Computed values

Task: estimate the PBEsol result for In5P4Sb (space group Cm).
Answer: elastic Debye temperature 266.1 K

Q: What does vdW-DF-C09 give for AuSr (space group R-3m, rhombohedral)?
A: The elastic Debye temperature is 112.0 K.